Q: What does r2SCAN+U+rVV10 give for VTaO₅ (space group C2/c)?
A: The total magnetic moment per atom is 0.00 μB per atom.

Task: estimate the DFT-PBEsol result for Zr3Pt10Au2 (space group P3m1).
Answer: total magnetic moment per atom 0.00 μB per atom

Task: estimate the r2SCAN+rVV10 result for Ba₅Ge₂N₆ (space group C2/c).
Answer: total magnetic moment per atom 0.00 μB per atom

Task: estimate the DFT-r2SCAN result for Ti29O14N21 (space group R-3).
Answer: total magnetic moment per atom 0.00 μB per atom

Task: estimate the r2SCAN+rVV10 result for Ba₅Ti₃O₁₂ (space group Cm).
Answer: total magnetic moment per atom 0.00 μB per atom

Q: What does DFT-r2SCAN give for AlZnEr (space group P6₃mc) (remark: 4f moments left out)?
A: The total magnetic moment per atom is 0.00 μB per atom.

Q: What does DFT-r2SCAN give for ScMnCoSbO₆ (space group R3)?
A: The total magnetic moment per atom is 0.20 μB per atom.

Task: estimate the r2SCAN+rVV10 result for SnSO₄F₂ (space group P4/n).
Answer: total magnetic moment per atom 0.00 μB per atom

Q: What does DFT-r2SCAN give for TaMg₂Li₃O₆ (space group Fddd)?
A: The total magnetic moment per atom is 0.00 μB per atom.

Task: estimate the r2SCAN+rVV10 result for ordered Cs₀.₅Rb₀.₅TlTe₂ (space group I422).
Answer: total magnetic moment per atom 0.00 μB per atom

Q: What does r2SCAN+rVV10 give for HgHfB (space group P3̄m1)?
A: The total magnetic moment per atom is 0.00 μB per atom.

Task: estimate the r2SCAN+rVV10 result for Ba₂₀CsO₂₀ (space group Cmmm).
Answer: total magnetic moment per atom 0.00 μB per atom

Task: estimate the DFT-r2SCAN result for Zr₂Se (space group P4/nmm) (remark: the magnetic order is undecided).
Answer: total magnetic moment per atom 0.00 μB per atom

Q: What does DFT-r2SCAN give for BeHfSi (space group P6₃/mmc)?
A: The total magnetic moment per atom is 0.00 μB per atom.

Task: estimate the DFT-r2SCAN result for Fe8Co16Sn7B (space group Fm-3m).
Answer: total magnetic moment per atom 1.47 μB per atom

Q: What does DFT-HSE06 give for B1 CaPo?
A: The total magnetic moment per atom is 0.00 μB per atom.